DFT-r2SCAN predicts that SrSn2As2 (P-3m1, #164) has a calculated density of 5.27 g/cm^3, a formation energy ΔE_cp relative to the most competing phases of 38 meV/atom and an energy of cohesion of 3.41 eV/atom.
DFT-r2SCAN gives TiWB2 (Amm2) a calculated density of 10.27 g/cm^3, a formation energy ΔE_cp relative to the most competing phases of 11 meV/atom, an energy of cohesion of 7.08 eV/atom and a DOS(E_F) of 0.18 per eV per atom.